Simulation summary

Compound & Space group & Case & Theory & Remark & Result \\
\hline
monoclinic Ag$_2$Sb$_2$SeS$_5$ & Cm, #8 & at 1.5 GPa & GGA-PBEsol & - & density of states within about 0.2 eV of the Fermi energy 0.481 states/eV per atom \\
triclinic Pt$_2$NiCu & P$\bar{1}$, #2 & - & HSEsol & - & density of states within about 0.2 eV of the Fermi energy 0.312 states/eV per atom; spin polarisation in the vicinity of the Fermi level -22.03 %; maximum atom-resolved spin moment 1.292 Bohr magnetons \\
tetragonal CuNa$_5$N$_2$ & I4/mmm, #139 & at 4 GPa & GGA-PBEsol & - & density of states within about 0.2 eV of the Fermi energy 0.374 states/eV per atom \\
orthorhombic Zn$_4$Sr$_2$Ba & Immm, #71 & - & GGA-PBEsol & - & density of states within about 0.2 eV of the Fermi energy 0.826 states/eV per atom \\
monoclinic Hf$_2$WSSe$_5$ & Cm, #8 & on the lattice of VHf2SSe5 & rev-vdW-DF2 & - & density of states within about 0.2 eV of the Fermi energy 0.487 states/eV per atom \\
hexagonal Ga$_2$GeN & P6$_3$/mmc, #194 & at 9 GPa & rSCAN & - & density of states within about 0.2 eV of the Fermi energy 0.286 states/eV per atom \\
tetragonal AuIr$_3$Y$_4$ & P4/mmm, #123 & at 6 GPa & GGA-PBEsol & doubtful & density of states within about 0.2 eV of the Fermi energy 0.413 states/eV per atom \\
monoclinic Au$_2$SrBa$_3$O & C2/m, #12 & -0.5% uniaxial strain along [010] & GGA-PBEsol & doubtful: it relaxed to a cell whose proportions differ from the given one's by over 8% & density of states within about 0.2 eV of the Fermi energy 0.746 states/eV per atom; energy difference ΔE with respect to the unstrained lattice 0.162 meV per atom; longitudinal stress in uniaxial tension (+) or compression (−) -0.207 GPa \\
MoIrNi & P21/m & -1.5% biaxial strain in the (001) plane & SOGGA & - & density of states within about 0.2 eV of the Fermi energy 0.748 states/eV per atom \\
rhombohedral Al$_4$CuIr$_2$ & R$\bar{3}$m, #166 & +1.5% biaxial strain in the (0001) plane & DFT-LDA & - & density of states within about 0.2 eV of the Fermi energy 0.251 states/eV per atom \\
tetragonal Cd$_5$Ni$_2$Zr & I4/mmm, #139 & on the lattice of ZrNi2Al5 & SOGGA & - & density of states within about 0.2 eV of the Fermi energy 0.624 states/eV per atom \\
tetragonal AlAuNb$_2$ & I4/mmm, #139 & - & HSE & - & density of states within about 0.2 eV of the Fermi energy 0.452 states/eV per atom; average band velocity magnitude at E$_F$ 5.702 10⁵ m/s \\
AgCu3 & C2/m & +2.4% biaxial strain in the (001) plane & DFT-LDA & - & density of states within about 0.2 eV of the Fermi energy 0.311 states/eV per atom; average band velocity magnitude at E$_F$ 9.866 10⁵ m/s; energy difference ΔE with respect to the unstrained lattice 3.017 meV per atom; mean biaxial stress (tension positive) 1.111 GPa \\
trigonal Sn$_2$TaSSe$_5$ & P3m1, #156 & -0.75% biaxial strain in the (0001) plane & DFT-LDA & - & density of states within about 0.2 eV of the Fermi energy 0.273 states/eV per atom \\
monoclinic Ag$_2$Zn$_2$Pt & Cm, #8 & - & GGA-PBEsol & doubtful: it relaxed to a cell whose proportions differ from the given one's by over 8% & density of states within about 0.2 eV of the Fermi energy 0.233 states/eV per atom \\
tetragonal Rh$_3$Cr$_2$ & I4/mmm, #139 & +6.75% shear strain between [110] and [001] & r²SCAN & - & density of states within about 0.2 eV of the Fermi energy 0.936 states/eV per atom; energy difference ΔE with respect to the unstrained lattice 30.27 meV per atom; σ$_{shear}$ 10.84 GPa \\
tetragonal Zr$_2$Ti$_2$O & P4/mmm, #123 & - & GGA-PBEsol & - & density of states within about 0.2 eV of the Fermi energy 1.098 states/eV per atom \\
tetragonal RuCaC & P4/nmm, #129 & - & r²SCAN & - & density of states within about 0.2 eV of the Fermi energy 0.417 states/eV per atom \\
tetragonal ordered W$_{0.5}$Mo$_{0.5}$Ru & P4/mmm, #123 & - & r²SCAN & - & density of states within about 0.2 eV of the Fermi energy 0.971 states/eV per atom; average band velocity magnitude at E$_F$ 5.447 10⁵ m/s; VRH shear modulus G 130.6 GPa; VRH Young's modulus 343.8 GPa; C11 551.5 GPa; C12 136.5 GPa \\
Ca2Ag2GaSn3 & Cm & at 0.5 GPa & r²SCAN+SOC & - & density of states within about 0.2 eV of the Fermi energy 0.373 states/eV per atom \\
blue gold (In$_2$Au) & - & +1.5% uniaxial strain along [111], other dimensions held & DFT-LDA & - & density of states within about 0.2 eV of the Fermi energy 0.344 states/eV per atom; average band velocity magnitude at E$_F$ 11.67 10⁵ m/s \\
LaNiO2 & P4/mmm & - & vdW-DF-cx & - & density of states within about 0.2 eV of the Fermi energy 0.318 states/eV per atom; average band velocity magnitude at E$_F$ 4.660 10⁵ m/s; maximum atom-resolved spin moment 0.000 Bohr magnetons \\
cubic Mn$_2$Sc & Fd$\bar{3}$m, #227 & - & LDA (VWN) & - & density of states within about 0.2 eV of the Fermi energy 1.351 states/eV per atom \\
Ta3W2Mo3 & Immm & +2.4% uniaxial strain along [010], other dimensions held & r²SCAN & - & density of states within about 0.2 eV of the Fermi energy 0.469 states/eV per atom; energy difference ΔE with respect to the unstrained lattice 10.96 meV per atom; longitudinal stress in uniaxial tension (+) or compression (−) 8.586 GPa \\